Calculated properties

[HSEsol] WMoO4 in P-421m: calculated band gap = 0.00 eV
[DFT-PBE] Cd8SSeTe6 in Pmm2, orthorhombic, +1% biaxial strain parallel to (100): calculated band gap = 0.37 eV
[HSE06@PBE] cubic zirconium oxide: calculated band gap = 5.37 eV; vs experiment: band gap = 6.1 eV (cubic, direct)
[HSE06@PBE] cubic perovskite CsCdF3 in Pm-3m, +1% biaxial strain in the (111) plane: calculated band gap = 5.19 eV